formula; symmetry; method; remark; heat of formation [eV per atom]
Sn5Ge4Si3; P3m1, no. 156; vdW-DF-cx; doubtful: it includes the strain energy of another functional's geometry; 0.14
RbAuS2; Pmmm; TPSS; -; -0.53